{"formula": "NiSi", "sg": "Pnma", "case": "free-standing 1.28 nm thick (100) film, 20-atomic-layer slab, Si-terminated on both sides, unrelaxed spacing of 0.87 Å to the subsurface Ni layer, ordered O adlayer (5.4 atoms/nm²) on the top surface, T = 300 K, transport along [010], projected onto atomic spheres", "xc": "r2SCAN", "share of the ballistic conductance (layer 6 from the top, Ni) [%]": 5.8, "share of the ballistic conductance (layer 7 from the top, Ni) [%]": 5.9, "share of the ballistic conductance (layer 8 from the top, Si) [%]": 1.6, "share of the ballistic conductance (layer 9 from the top, Si) [%]": 1.5, "share of the ballistic conductance (layer 10 from the top, Ni) [%]": 6.8, "share of the ballistic conductance (layer 11 from the top, Ni) [%]": 6.8}
{"formula": "PtAl", "sg": "P213", "case": "free-standing 4.88 nm thick (100) film, 40 atomic layers, both faces Al/Pt-terminated and cut 0.92 Å above the next Al/Pt layer, 300 K, current along the more conductive in-plane <100> axis, by projection on atomic spheres", "xc": "r2SCAN", "share of the ballistic conductance (layer 37 from the top, Al/Pt) [%]": 3.7, "share of the ballistic conductance (layer 38 from the top, Al/Pt) [%]": 3.5, "share of the ballistic conductance (layer 39 from the top, Al/Pt) [%]": 5.7, "share of the ballistic conductance (layer 40 from the top, Al/Pt) [%]": 5.3}
{"formula": "Ta2N", "sg": "P-3m1", "case": "free-standing 2.94 nm thick (0001) film, 18 atomic layers thick, Ta surface and N subsurface layers 1.26 Å apart on each side before relaxation, [11-20] transport at 300 K, resolved by projection onto atom-centered spheres", "xc": "r2SCAN", "share of the ballistic conductance (layer 7 from the top, Ta) [%]": 8.8, "share of the ballistic conductance (layer 8 from the top, N) [%]": 1.2, "share of the ballistic conductance (layer 9 from the top, Ta) [%]": 8.0}
{"formula": "CoSi", "sg": "P213", "case": "free-standing 1.75 nm thick (100) film, 32 atomic layers, Co/Si termination on both surfaces, each cut 0.87 Å above the next Co/Si layer, ordered F adlayer on the top surface at 5.2 atoms/nm², T = 300 K, transport along the higher-conductance in-plane <100> direction, projected onto atomic spheres", "xc": "r2SCAN", "remark": "magnetic here, unlike the bulk, perhaps spuriously; functionals differ widely on its moments", "share of the ballistic conductance (layer 18 from the top, Si) [%]": 0.2, "share of the ballistic conductance (layer 19 from the top, Si) [%]": 0.2, "share of the ballistic conductance (layer 20 from the top, Co) [%]": 3.2, "share of the ballistic conductance (layer 21 from the top, Co) [%]": 4.7, "share of the ballistic conductance (layer 22 from the top, Si) [%]": 0.3, "share of the ballistic conductance (layer 23 from the top, Si) [%]": 0.3}
{"formula": "Pd2Al3", "sg": "P-3m1", "case": "free-standing 0.97 nm diameter [0001] nanowire, periodic Al14Pd10 cell of 24 atoms, current parallel to the wire at 300 K, weighted by atomic-sphere projections", "xc": "r2SCAN", "share of the ballistic conductance (on the undercoordinated atoms) [%]": 85.0}
{"formula": "Ti", "sg": "P63/mmc", "case": "free-standing 2.9 nm thick (10-11) film, 26-atomic-layer slab, both surfaces Ti-terminated and cut 0.37 Å above the next layer, T = 300 K, transport along [1-210], projected onto atomic spheres", "xc": "r2SCAN", "remark": "magnetic here, unlike the bulk, perhaps spuriously; functionals differ widely on its moments", "share of the ballistic conductance (layer 7 from the top) [%]": 4.0, "share of the ballistic conductance (layer 8 from the top) [%]": 4.0, "share of the ballistic conductance (layer 9 from the top) [%]": 4.2, "share of the ballistic conductance (layer 10 from the top) [%]": 4.1, "share of the ballistic conductance (layer 11 from the top) [%]": 4.1, "share of the ballistic conductance (layer 12 from the top) [%]": 4.1}
{"formula": "Al2Sc", "sg": "Fd-3m", "case": "free-standing 1.69 nm thick (110) film, 13 atomic planes, both outermost planes Al, [1-10] transport at 300 K, from projections onto atom-centered spheres", "xc": "r2SCAN", "share of the ballistic conductance (layer 1 from the top, Al) [%]": 3.2, "share of the ballistic conductance (layer 2 from the top, Al/Sc) [%]": 16.1, "share of the ballistic conductance (layer 3 from the top, Al) [%]": 1.4, "share of the ballistic conductance (layer 4 from the top, Al/Sc) [%]": 16.3, "share of the ballistic conductance (layer 5 from the top, Al) [%]": 0.8, "share of the ballistic conductance (layer 6 from the top, Al/Sc) [%]": 11.8}
{"formula": "Al3Ti", "sg": "I4/mmm", "case": "free-standing 2.97 nm thick (112) film, Al3Ti-type (D0₂₂), 13 atomic layers, at 300 K, current direction [11-1], atomic-sphere projection", "xc": "r2SCAN", "remark": "magnetic here, unlike the bulk, perhaps spuriously; functionals differ widely on its moments", "share of the ballistic conductance (layer 1 from the top, Al/Ti) [%]": 10.2, "share of the ballistic conductance (layer 2 from the top, Al/Ti) [%]": 7.1, "share of the ballistic conductance (layer 3 from the top, Al/Ti) [%]": 6.8, "share of the ballistic conductance (layer 4 from the top, Al/Ti) [%]": 7.0, "share of the ballistic conductance (layer 5 from the top, Al/Ti) [%]": 7.5, "share of the ballistic conductance (layer 6 from the top, Al/Ti) [%]": 7.7}
{"formula": "Ir", "sg": "Fm-3m", "case": "free-standing 5.01 nm thick (100) film, 26-layer slab at 300 K, current in the [011] direction, from site projections within atomic spheres", "xc": "r2SCAN", "share of the ballistic conductance (layer 1 from the top) [%]": 4.7, "share of the ballistic conductance (layer 2 from the top) [%]": 3.8, "share of the ballistic conductance (layer 3 from the top) [%]": 3.5, "share of the ballistic conductance (layer 4 from the top) [%]": 3.7, "share of the ballistic conductance (layer 5 from the top) [%]": 3.6, "share of the ballistic conductance (layer 6 from the top) [%]": 3.6}
{"formula": "MoP", "sg": "P-6m2", "case": "free-standing 3.02 nm thick (0001) film, 19-atomic-layer slab, Mo termination on both surfaces, ordered H overlayer adsorbed on the upper one at a coverage of 5.5 atoms/nm², 300 K, current ∥ [11-20], atomic-sphere projection", "xc": "r2SCAN", "share of the ballistic conductance (layer 18 from the top, P) [%]": 0.4, "share of the ballistic conductance (layer 19 from the top, Mo) [%]": 11.0}
{"formula": "PtAl2", "sg": "Fm-3m", "case": "free-standing 0.63 nm thick (110) film, 3-layer slab at 300 K, current in the [1-10] direction, from site projections within atomic spheres", "xc": "r2SCAN", "share of the ballistic conductance (layer 1 from the top, Al/Pt) [%]": 31.1, "share of the ballistic conductance (layer 2 from the top, Al/Pt) [%]": 37.7}
{"formula": "Re", "sg": "P63/mmc", "case": "free-standing 1.78 nm thick (0001) film, 8-layer slab at 300 K, current in the [11-20] direction, from site projections within atomic spheres", "xc": "r2SCAN", "share of the ballistic conductance (layer 1 from the top) [%]": 15.1, "share of the ballistic conductance (layer 2 from the top) [%]": 10.1, "share of the ballistic conductance (layer 3 from the top) [%]": 12.3, "share of the ballistic conductance (layer 4 from the top) [%]": 12.5}